First-principles data

Calculations on Rh5Cu2GaB2 (space group P4/mbm) with DFT (r2SCAN) yield a Rh–B nearest-neighbor distance of 2.11 angstrom, a Rh–Ga nearest-neighbor distance of 2.52 angstrom and a Cu–B nearest-neighbor distance of 2.55 angstrom. Calculations on AuHfPdSc (space group No. 216) with DFT (r2SCAN) yield a 3d orbital population per Sc atom (occupied states) of 1.8, a band center ε_3d − E$_F$ of occupied Sc states of -2.53 eV, a 5d orbital population per Hf atom (occupied states) of 3.0, a band center ε_5d − E$_F$ of occupied Hf states of -2.70 eV, a 4d orbital population per Pd atom (occupied states) of 9.2 and a band center ε_4d − E$_F$ of occupied Pd states of -3.66 eV. With DFT (r2SCAN), we obtain for AuRu$_2$Ta (space group No. 123) a plasma frequency ω$_p$ of 5.27 eV, an RMS Fermi velocity of 5.67 ×10⁵ m/s, a ρ$_{0λ}$ product of 10.7 ×10⁻¹⁶ Ω m², a minimum plasma frequency of 4.56 eV, an ω$_p$,max of 5.59 eV and a ρ$_{0λ}$ along the best axis of 9.50 ×10⁻¹⁶ Ω m². Calculations on NbSe$_3$Ta (space group No. 11) with DFT (r2SCAN) yield a magnitude of the Nb quadrupole coupling constant of 24.9 MHz and a highest-frequency Nb NQR line of 4.08 MHz. Calculations on AlC$_3$Hf$_4$ (space group No. 194) with DFT (r2SCAN) yield an average imaginary part of the interband relative permittivity (800–2500 nm) of 23. Calculations on Mn$_5$NbV$_4$ (space group No. 123) with DFT (r2SCAN) yield an electric field gradient (EFG) V$_{zz}$ at niobium nuclei of -3.81 ×10²¹ V/m², an electric field gradient asymmetry η at the niobium nucleus of 0.00, a magnitude of the Nb quadrupole coupling constant of 29.5 MHz and a highest-frequency Nb NQR line of 4.91 MHz. With DFT (r2SCAN), we obtain for N$_4$Sc$_4$Zr (space group No. 87) a Sc 3d PDOS at E$_F$ (states/eV/Sc atom) of 0.35, a Zr 4d PDOS at E$_F$ (states/eV/Zr atom) of 0.72 and a N 2p PDOS at E$_F$ (states/eV/N atom) of 0.048. With DFT (r2SCAN), we obtain for CsLiCeO3 (space group Cmcm) a mean Bader charge on cesium atoms of 0.83 e, a mean Bader charge on lithium atoms of 0.88 e, a mean Bader charge on cerium atoms of 2.28 e and a mean Bader charge on oxygen atoms of -1.33 e.